r2SCAN meta-GGA gives tetragonal ZrO₂ a ρ_calc of 6.04 g/cm3, an E_hull (compound itself excluded from the hull) of 27 meV/atom and a cohesive energy of 7.51 eV atom⁻¹. In experiments on ZrO2 (P42/nmc), the density is 6.09 g/cm³ (tetragonal, ceramic, Y2O3-stabilised). In experiments on ZrO2 (phase not stated), the cohesive energy is 7.573 eV per atom (heats of formation). r²SCAN+U gives the vanadium oxide V₃O₄ (No. 109) a ρ_calc of 4.77 g/cm3 and an E_hull (compound itself excluded from the hull) of -15 meV/atom. r²SCAN+rVV10 gives the rubidium bismuth bromide Rb₃Bi₂Br₉ (No. 150) a ρ_calc of 4.46 g/cm3, an E_hull (compound itself excluded from the hull) of 23 meV/atom and a cohesive energy of 2.84 eV atom⁻¹. When Rb3Bi2Br9 (phase not stated) is measured, the density is 4.51 g/cm³ (single crystal). r2SCAN meta-GGA gives CdAl2GeN4 (Pmn21) a ρ_calc of 5.24 g/cm3, an E_hull (compound itself excluded from the hull) of 23 meV/atom and a cohesive energy of 4.76 eV atom⁻¹. r²SCAN+U predicts that the potassium cobalt palladium fluoride K₂CoPdF₆ (No. 123) has a ρ_calc of 4.10 g/cm3. r²SCAN+U predicts that the rubidium iron oxide Rb₃FeO₄ (No. 42) has a ρ_calc of 3.98 g/cm3 and an E_hull (compound itself excluded from the hull) of 32 meV/atom. rev-vdW-DF2 predicts that the gallium iodide GaI (No. 63) has a ρ_calc of 5.06 g/cm3 and an E_hull (compound itself excluded from the hull) of -33 meV/atom. r2SCAN meta-GGA gives the lutetium gold sulfide LuAuS₂ (No. 166) a ρ_calc of 7.22 g/cm3, an E_hull (compound itself excluded from the hull) of 37 meV/atom and a cohesive energy of 4.87 eV atom⁻¹. r2SCAN meta-GGA gives Ba2CaOsO6 (Fm-3m) a ρ_calc of 6.82 g/cm3, an E_hull (compound itself excluded from the hull) of -63 meV/atom and a cohesive energy of 5.67 eV atom⁻¹. r2SCAN meta-GGA gives the uranium nickel carbide U₂NiC₂ (No. 139) (non-spin-polarized) a ρ_calc of 13.27 g/cm3, a cohesive energy of 6.36 eV atom⁻¹ and an electronic DOS g(EF) of 1.464 per eV per atom. r²SCAN+U gives the manganese vanadium oxide MnVO₂ (No. 166) a ρ_calc of 5.45 g/cm3 and an E_hull (compound itself excluded from the hull) of 66 meV/atom. r²SCAN+rVV10 gives the lithium vanadium fluoride LiVF₃ (No. 14) a ρ_calc of 3.73 g/cm3, an E_hull (compound itself excluded from the hull) of 43 meV/atom and a cohesive energy of 4.91 eV atom⁻¹. r2SCAN meta-GGA predicts that intermetallic La₁₃Ni₂Zn₄ (No. 71) has a ρ_calc of 6.20 g/cm3, an E_hull (compound itself excluded from the hull) of 84 meV/atom, a cohesive energy of 3.63 eV atom⁻¹ and an electronic DOS g(EF) of 1.15 per eV per atom. r²SCAN+U gives the lithium nickel oxide LiNiO₂ (No. 13) a ρ_calc of 4.84 g/cm3 and an E_hull (compound itself excluded from the hull) of 4 meV/atom. Measurements on LiNiO2 (layered, R-3m) find a density of 4.8 g/cm³ (theoretical (crystallographic) density). r2SCAN meta-GGA gives kappa-Hf₉Mo₄B a ρ_calc of 12.41 g/cm3, an E_hull (compound itself excluded from the hull) of -6 meV/atom, a cohesive energy of 6.33 eV atom⁻¹ and an electronic DOS g(EF) of 0.57 per eV per atom. r2SCAN meta-GGA gives K₂VO₂(AsO₄) (No. 26) a ρ_calc of 3.22 g/cm3, an E_hull (compound itself excluded from the hull) of -5 meV/atom and a cohesive energy of 4.74 eV atom⁻¹. r²SCAN+D3 gives alpha-BaZn₂As₂ a ρ_calc of 6.12 g/cm3 and an E_hull (compound itself excluded from the hull) of -120 meV/atom. GGA-PBE gives the barium manganese iron oxide BaMnFe₂O₆ (No. 12) a ρ_calc of 4.66 g/cm3, an E_hull (compound itself excluded from the hull) of 91 meV/atom and a cohesive energy of 5.15 eV atom⁻¹. GGA-PBEsol predicts that the lithium magnesium nitride Li₉Mg₇N₈ (No. 216) has a ρ_calc of 2.35 g/cm3 and an electronic DOS g(EF) of 0.38 per eV per atom. r²SCAN+rVV10 predicts that alpha-SrHfSe₃ has a ρ_calc of 6.56 g/cm3, an E_hull (compound itself excluded from the hull) of 2 meV/atom and a cohesive energy of 5.23 eV atom⁻¹. r²SCAN+rVV10 predicts that AgTcF7 (C2/c) has a ρ_calc of 3.97 g/cm3, an E_hull (compound itself excluded from the hull) of 23 meV/atom and a cohesive energy of 3.75 eV atom⁻¹. r2SCAN meta-GGA predicts that the sodium lanthanum telluride NaLaTe₂ (No. 164) has a ρ_calc of 4.88 g/cm3 and a cohesive energy of 4.02 eV atom⁻¹. r²SCAN+U predicts that MgCoCrO4 (Imma) has a ρ_calc of 4.76 g/cm3. r2SCAN meta-GGA predicts that the strontium samarium beryllium oxide SrSm₂BeO₅ (No. 40) has a ρ_calc of 7.17 g/cm3 and an E_hull (compound itself excluded from the hull) of 41 meV/atom. r2SCAN meta-GGA predicts that Li11Co2N7 (P1) has a ρ_calc of 2.64 g/cm3, an E_hull (compound itself excluded from the hull) of 63 meV/atom and a cohesive energy of 3.37 eV atom⁻¹. r2SCAN meta-GGA gives the sodium barium iron oxide NaBaFe₂O₆ (No. 12) a ρ_calc of 4.50 g/cm3, an E_hull (compound itself excluded from the hull) of 99 meV/atom and a cohesive energy of 4.73 eV atom⁻¹. r2SCAN meta-GGA gives EuOs4B4 (P42/nmc) a ρ_calc of 14.67 g/cm3, an E_hull (compound itself excluded from the hull) of 178 meV/atom, a cohesive energy of 6.79 eV atom⁻¹ and an electronic DOS g(EF) of 0.84 per eV per atom. r²SCAN+U gives the lithium manganese oxide LiMnO₂ (No. 15) a ρ_calc of 4.22 g/cm3. Experimentally, LiMnO2 (orthorhombic, Pmmn) has a density of 4.2 g/cm³. r2SCAN meta-GGA predicts that the calcium cadmium fluoride CaCd₂F₆ (No. 71) has a ρ_calc of 5.31 g/cm3, an E_hull (compound itself excluded from the hull) of 2 meV/atom and a cohesive energy of 4.13 eV atom⁻¹. r2SCAN meta-GGA predicts that Hf4Os5P3 (Amm2) has a ρ_calc of 15.19 g/cm3, an E_hull (compound itself excluded from the hull) of 359 meV/atom, a cohesive energy of 6.85 eV atom⁻¹ and an electronic DOS g(EF) of 0.61 per eV per atom. r2SCAN meta-GGA gives the rubidium lithium hafnium fluoride RbLiHfF₆ (No. 63) a ρ_calc of 4.62 g/cm3, an E_hull (compound itself excluded from the hull) of 63 meV/atom and a cohesive energy of 5.19 eV atom⁻¹. r²SCAN+U predicts that the potassium manganese fluoride K₂MnF₆ (No. 164) has a ρ_calc of 3.28 g/cm3 and an E_hull (compound itself excluded from the hull) of -63 meV/atom. Experiment gives K2MnF6 (P-3m1) a density of 3.125 g/cm³ (trigonal, K2GeF6 type, X-ray diffraction).